2H-WSe2 (P63/mmc) with Ru on 4.17% of the W sites (6.7×10²⁰ cm⁻³), bulk layered crystal, periodic array of neutral dopants, at the undoped r2SCAN+rVV10 lattice, site symmetry mm2; r²SCAN+rVV10 (remark: not checked against measurements; another form is close in energy, and other methods may prefer it); strain along the c axis if the cell were allowed to relax: -0.101 %; lattice strain perpendicular to the c axis upon cell relaxation: 0.094 %; doping-induced linear strain coefficient β (ε = βN): 0.43 Å^3; theoretical bandgap shift caused solely by the dopants' lattice strain: -0.006 eV
hexagonal 2H-MoSe2 (P63/mmc) with Mo sites 4.17% occupied by Os (6.7×10²⁰ dopants/cm³), bulk layered crystal, periodic array of neutral dopants, at the undoped r2SCAN+rVV10 lattice, site symmetry mm2; r²SCAN+rVV10 (remark: not checked against measurements; another form is close in energy, and other methods may prefer it); strain along the c axis if the cell were allowed to relax: -0.080 %; lattice strain perpendicular to the c axis upon cell relaxation: 0.083 %; doping-induced linear strain coefficient β (ε = βN): 0.43 Å^3; theoretical bandgap shift caused solely by the dopants' lattice strain: -0.005 eV
4H-SiC:O (P63mc, [O] = 3.0×10²¹ cm⁻³, 6.25% of Si sites), periodic array of neutral dopants, site beside 4 C (quasi-cubic), at the undoped r2SCAN lattice, site symmetry m; r2SCAN (remark: not checked against measurements; the structure may be peculiar to so small a cell; another form is close in energy, and other methods may prefer it); strain along the c axis if the cell were allowed to relax: -0.135 %; lattice strain perpendicular to the c axis upon cell relaxation: 0.137 %; doping-induced linear strain coefficient β (ε = βN): 0.15 Å^3; theoretical bandgap shift caused solely by the dopants' lattice strain: 0.014 eV